DFT-r2SCAN predicts that LaAg2Zn3 in P6/mmm has a shear modulus G of 37 GPa and an elastic modulus of 97 GPa.